Simulation summary

triclinic Co2La2BC3 (P1) by GGA-PBEsol -> formation energy -0.31 eV atom⁻¹
Pt4Sn (I4/m) by PET-OMat-S (machine-learned potential) -> formation energy -0.22 eV atom⁻¹
monoclinic Cu2Na2RbCsP2 (Pm) by GGA-PBEsol -> formation energy -0.30 eV atom⁻¹
trigonal Sn6MgBa2 (P-3m1) by r²SCAN -> formation energy -0.47 eV atom⁻¹
monoclinic Mo2V2S4Te3Se (Pm) by r²SCAN+D3(BJ) (remark: doubtful: it includes the strain energy of another functional's geometry) -> formation energy -0.72 eV atom⁻¹
orthorhombic ZrGe (Cmcm) by GAM (remark: doubtful: it includes the strain energy of another functional's geometry) -> formation energy -0.72 eV atom⁻¹
monoclinic Al8Ni4RhCo (P2/m) by GGA-PBEsol -> formation energy -0.69 eV atom⁻¹
orthorhombic InAl2PdRh2Zr3 (Amm2) by HSE -> formation energy -0.96 eV atom⁻¹
Sr4Ir2Cd3In (Cm) by GGA-PBEsol -> formation energy -0.27 eV atom⁻¹
triclinic PdCoPt6Fe8 (P-1) by PET-OMat-S (machine-learned potential) -> formation energy -0.18 eV atom⁻¹
TiNbCo2Cu (Pmc21) by r²SCAN -> formation energy -0.05 eV atom⁻¹
cubic CrMn4Ti3 (Im-3m) by optB88-vdW (remark: doubtful: it includes the strain energy of another functional's geometry) -> formation energy -0.25 eV atom⁻¹
rhombohedral ZnNiCaSr (R3m) by GGA-PBEsol -> formation energy -0.16 eV atom⁻¹
tetragonal Co4Ca4B3C (I4mm) by SevenNet-0 (machine-learned potential) -> formation energy -0.29 eV atom⁻¹
In3GaTeSe2S (Pm) by r²SCAN (remark: doubtful: it includes the strain energy of another functional's geometry) -> formation energy -0.63 eV atom⁻¹
rhombohedral Cu4Ni3 (R3m) by rev-vdW-DF2 (remark: doubtful: it includes the strain energy of another functional's geometry) -> formation energy 0.01 eV atom⁻¹
triclinic MoNa4N2S2 (P-1) by r²SCAN -> formation energy -0.88 eV atom⁻¹
Ni2Se3 (R-3c) by OFR2 (remark: doubtful: it includes the strain energy of another functional's geometry) -> formation energy -0.33 eV atom⁻¹
tetragonal CuTiSb (I4/mmm) by LDA (remark: doubtful: it includes the strain energy of another functional's geometry) -> formation energy -0.27 eV atom⁻¹
monoclinic Ru2BaO8 (C2/m) by HSE (remark: doubtful: it includes the strain energy of another functional's geometry) -> formation energy -1.04 eV atom⁻¹
cubic Co16Ru3FeZr4 (P-43m) by r²SCAN -> formation energy -0.18 eV atom⁻¹
orthorhombic Au2CoLa5 (Pbam) by HSE (remark: doubtful: it includes the strain energy of another functional's geometry) -> formation energy -0.41 eV atom⁻¹
tetragonal Sc4O5 (I4/m) by BEEF-vdW (remark: doubtful: it includes the strain energy of another functional's geometry) -> formation energy -3.26 eV atom⁻¹
hexagonal Os2U (P63/mmc) by HSE (remark: doubtful: it includes the strain energy of another functional's geometry) -> formation energy -0.10 eV atom⁻¹